{"formula": "HfO2", "sg": "Pca21", "case": "Mg on Hf's site next to Mg on Hf's site, charge -1, spin 1/2, about C1 symmetry", "xc": "PBEsol on HSE06 geometries", "remark": "this charge is never the stable one; the electron may be partly the host's own", "total spin population on the Hf atoms [electrons]": 0.00, "total spin population on the Mg atoms [electrons]": 0.01, "total spin population on the O atoms [electrons]": 0.99}